Simulation summary

Al7BN8 in #156; r²SCAN; heat of formation: -1.5 eV atom⁻¹
TlPd in #194; r²SCAN; heat of formation: -0.2 eV atom⁻¹
ZnSc2B6 in #51; r²SCAN; heat of formation: -0.6 eV atom⁻¹
Sm3Ni6Sb5 in Pmmn; r2SCAN+rVV10; heat of formation: -0.7 eV atom⁻¹
B2AsP in #122; HSEsol; heat of formation: -0.3 eV atom⁻¹
beta-germanium(IV) nitride; HSE06; heat of formation: -0.1 eV atom⁻¹; vs lab value: Ge3N4 (phase not stated): formation enthalpy -61.9 kJ/mol (298 K)
NbY2N3 in #194; r²SCAN; heat of formation: -1.7 eV atom⁻¹
WTiO4 in #12; r2SCAN+rVV10; heat of formation: -2.7 eV atom⁻¹
BaB2C2 in #140; r²SCAN; heat of formation: -0.3 eV atom⁻¹
Au2SiTe3 in #36; r2SCAN+rVV10; heat of formation: 0.0 eV atom⁻¹
SrLi2SiTe4 in #62; r2SCAN+rVV10; heat of formation: -0.9 eV atom⁻¹
HfTa5C3 in P31m; r²SCAN; heat of formation: -0.7 eV atom⁻¹